DFT results

| Compound | Symmetry | Theory | Ambipolar mobility [cm²/(V s)] |
|---|---|---|---|
| cubic zinc sulphide | - | PBEsol, with HSE06's band energies | 85 |
| PbCl2-type barium bromochloride | Pnma | PBEsol, with HSE06's band energies | 1.1 |
| ordered Cd0.25Zn0.75Se | P-43m | PBEsol, with HSE06's band energies | 112 |
| orthorhombic dysprosium aluminate | - | PBEsol, with HSE06's band energies | 7.4 |
| zinc-blende ZnSe | F-43m | PBEsol, with HSE06's band energies | 146 |